DFT results

| Crystal | Case | Functional | Remark | Result |
|---|---|---|---|---|
| gaseous AlBr3(NCMe)⁺ | doublet, cation of: (acetonitrile)tribromoaluminium | ωB97X-D3(BJ) | - | Hirshfeld charge of the aluminum atom 0.46 e; lowest Br Hirshfeld atomic charge -0.09 e; max. Hirshfeld charge on one Br atom 0.10 e; Hirshfeld charge on the acetonitrile ligand 0.43 e; net Hirshfeld spin population at the Al site 0.01; lowest Hirshfeld spin population (Nα − Nβ) on one Br atom 0.00 |
| gaseous Al(nBu)Cl2⁻ | doublet, anion of: butyldichloroaluminium | ωB97X-D3(BJ) | - | Hirshfeld charge of the aluminum atom 0.10 e; Hirshfeld charge on the butyl ligand -0.39 e; Hirshfeld charge q(Cl) per atom -0.36 e; net Hirshfeld spin population at the Al site 0.76; Hirshfeld spin population on the butyl ligand 0.11; integrated spin density on each Cl atom (Hirshfeld partitioning) 0.07 |
| gaseous AlClBr2⁻ | doublet, anion of: dibromochloroaluminium | ωB97X-D3(BJ) | - | Hirshfeld charge of the aluminum atom 0.08 e; Hirshfeld charge of the chlorine atom -0.36 e; Hirshfeld charge q(Br) per atom -0.36 e; net Hirshfeld spin population at the Al site 0.74; net Hirshfeld spin population at the Cl site 0.08; integrated spin density on each Br atom (Hirshfeld partitioning) 0.09 |
| gaseous AlCpCl⁺ | singlet, cation of: chloro(cyclopentadienyl)aluminium | ωB97X-D3(BJ) | - | Hirshfeld charge of the aluminum atom 0.68 e; sum of Hirshfeld atomic charges over the C5H5 ligand 0.39 e; Hirshfeld charge of the chlorine atom -0.07 e |
| gaseous AlCl2(NH2)⁺ | doublet, cation of: amidodichloroaluminium | ωB97X-D3(BJ) | - | Hirshfeld charge of the aluminum atom 0.71 e; Hirshfeld charge q(Cl) per atom -0.08 e; net Hirshfeld charge on the amido (NH2) group 0.44 e; net Hirshfeld spin population at the Al site 0.05; integrated spin density on each Cl atom (Hirshfeld partitioning) 0.01; Hirshfeld spin population on the NH2 ligand 0.94 |
| gaseous AlF(NH2)⁻ | singlet, anion of: amidofluoroaluminium | ωB97X-D3(BJ) | - | Hirshfeld charge of the aluminum atom -0.22 e; Hirshfeld charge of the fluorine atom -0.41 e; net Hirshfeld charge on the amido (NH2) group -0.37 e |
| gaseous AlMe3(thf)⁺ | doublet, cation of: trimethyl(tetrahydrofuran)aluminium | ωB97X-D3(BJ) | - | Hirshfeld charge of the aluminum atom 0.55 e; least positive Hirshfeld charge on one methyl ligand -0.12 e; most positive Hirshfeld partial charge among the CH3 ligands 0.23 e; Hirshfeld charge on the tetrahydrofuran ligand 0.46 e; net Hirshfeld spin population at the Al site 0.12; lowest Hirshfeld ligand spin population ρs(CH3) 0.05 |
| gaseous AlCl2(OSiMe3)⁺ | doublet, cation of: dichloro(trimethylsiloxo)aluminium | ωB97X-D3(BJ) | - | Hirshfeld charge of the aluminum atom 0.66 e; lowest Cl Hirshfeld atomic charge -0.15 e; max. Hirshfeld charge on one Cl atom -0.13 e; Hirshfeld charge on the trimethylsiloxo ligand 0.62 e; net Hirshfeld spin population at the Al site 0.00; integrated spin density on each Cl atom (Hirshfeld partitioning) 0.00 |
| gaseous AlMe(NCO)⁺ | singlet, cation of: (isocyanato)(methyl)aluminium | ωB97X-D3(BJ) | - | Hirshfeld charge of the aluminum atom 1.03 e; total Hirshfeld charge of the methyl group 0.07 e; Hirshfeld charge on the isocyanato ligand -0.10 e |
| gaseous AlCl2(dmp)⁻ | doublet, anion of: dichloro(3-dimethylaminopropyl)aluminium | ωB97X-D3(BJ) | the ion is at best metastable | Hirshfeld charge of the aluminum atom 0.13 e; lowest Cl Hirshfeld atomic charge -0.41 e; max. Hirshfeld charge on one Cl atom -0.35 e; Hirshfeld charge on the 3-dimethylaminopropyl ligand -0.36 e; net Hirshfeld spin population at the Al site 0.67; lowest Hirshfeld spin population (Nα − Nβ) on one Cl atom 0.05 |
| gaseous AlH(AsH3)⁻ | doublet, rearranged, anion of: (arsine)hydridoaluminium | ωB97X-D3(BJ) | - | Hirshfeld charge of the aluminum atom -0.13 e; net Hirshfeld spin population at the Al site 0.80 |
| gaseous AlCl(NiPr2)⁻ | singlet, anion of: chloro(diisopropylamido)aluminium | ωB97X-D3(BJ) | - | Hirshfeld charge of the aluminum atom -0.11 e; Hirshfeld charge of the chlorine atom -0.39 e; Hirshfeld charge on the diisopropylamido ligand -0.49 e |
| gaseous AlMe2(NiPr2) | name: (diisopropylamido)dimethylaluminium | ωB97X-D3(BJ) | - | Hirshfeld charge of the aluminum atom 0.55 e; Hirshfeld charge per methyl ligand -0.20 e; Hirshfeld charge on the diisopropylamido ligand -0.16 e |
| gaseous AlH(NMe2)⁺ | singlet, cation of: (dimethylamido)hydridoaluminium | ωB97X-D3(BJ) | - | Hirshfeld charge of the aluminum atom 0.97 e; charge from Hirshfeld population analysis on the lone H bound to the central Al -0.04 e; net charge on the dimethylamino ligand from Hirshfeld population analysis 0.07 e |
| gaseous AlI | name: aluminium monoiodide | ωB97X-D3(BJ) | - | Hirshfeld charge of the aluminum atom 0.22 e; Hirshfeld charge of the iodine atom -0.22 e |
| gaseous AlMe2(PH3) | name: dimethyl(phosphine)aluminium | ωB97X-D3(BJ) | - | Hirshfeld charge of the aluminum atom 0.23 e; Hirshfeld charge per methyl ligand -0.22 e; phosphine ligand charge (Hirshfeld) 0.21 e; net Hirshfeld spin population at the Al site 0.67; unpaired spin population on each methyl ligand from Hirshfeld analysis 0.07; spin population on the PH3 fragment from Hirshfeld analysis 0.19 |
| gaseous Al(MeCp)Me2⁻ | doublet, rearranged, anion of: dimethyl(methylcyclopentadienyl)aluminium | ωB97X-D3(BJ) | the ion is at best metastable | Hirshfeld charge of the aluminum atom 0.18 e; net Hirshfeld spin population at the Al site 0.68 |
| gaseous AlHF | name: fluorohydridoaluminium | ωB97X-D3(BJ) | - | Hirshfeld charge of the aluminum atom 0.45 e; Hirshfeld charge of the hydrogen atom -0.14 e; Hirshfeld charge of the fluorine atom -0.31 e; net Hirshfeld spin population at the Al site 0.81; net Hirshfeld spin population at the H site 0.14; net Hirshfeld spin population at the F site 0.05 |
| gaseous AlH2(NEtMe)⁻ | doublet, anion of: (ethylmethylamido)dihydridoaluminium | ωB97X-D3(BJ) | the ion is at best metastable | Hirshfeld charge of the aluminum atom -0.09 e; Hirshfeld atomic charge of each terminal H bound to the Al centre -0.24 e; stockholder (Hirshfeld) charge on the ethyl(methyl)amido ligand -0.44 e; net Hirshfeld spin population at the Al site 0.78; Hirshfeld spin on each terminal H bound directly to the central Al 0.05; Hirshfeld spin population (Nα − Nβ) of the N(Et)Me group 0.12 |
| gaseous AlBr3(C2H4) | name: tribromo(ethylene)aluminium | ωB97X-D3(BJ) | - | Hirshfeld charge of the aluminum atom 0.37 e; Hirshfeld charge q(Br) per atom -0.19 e; Hirshfeld charge of the ethene ligand 0.20 e |
| gaseous AlMe(NMe2) | name: (dimethylamido)(methyl)aluminium | ωB97X-D3(BJ) | - | Hirshfeld charge of the aluminum atom 0.36 e; total Hirshfeld charge of the methyl group -0.17 e; net charge on the dimethylamino ligand from Hirshfeld population analysis -0.19 e; net Hirshfeld spin population at the Al site 0.80; sum of Hirshfeld atomic spin populations over the methyl ligand 0.12; sum of Hirshfeld atomic spin populations over the dimethylamido ligand 0.08 |
| gaseous AlH(OtBu) | name: (tert-butoxo)hydridoaluminium | ωB97X-D3(BJ) | - | Hirshfeld charge of the aluminum atom 0.37 e; charge from Hirshfeld population analysis on the lone H bound to the central Al -0.15 e; Hirshfeld charge q(OtBu) -0.22 e; net Hirshfeld spin population at the Al site 0.77; Hirshfeld spin density on the terminal H of the central Al atom 0.13; Hirshfeld spin population on the tert-butoxide ligand 0.10 |
| gaseous AlMe2(O2CH)⁻ | doublet, anion of: (formato)dimethylaluminium | ωB97X-D3(BJ) | the ion is at best metastable | Hirshfeld charge of the aluminum atom 0.50 e; Hirshfeld charge per methyl ligand -0.31 e; Hirshfeld charge on the formato ligand -0.88 e; net Hirshfeld spin population at the Al site 0.04; unpaired spin population on each methyl ligand from Hirshfeld analysis 0.01; Hirshfeld spin population on the formato ligand 0.95 |
| gaseous AlMe(OMe)2 | name: dimethoxo(methyl)aluminium | ωB97X-D3(BJ) | - | Hirshfeld charge of the aluminum atom 0.66 e; total Hirshfeld charge of the methyl group -0.16 e; Hirshfeld fragment charge of each methoxido ligand -0.25 e |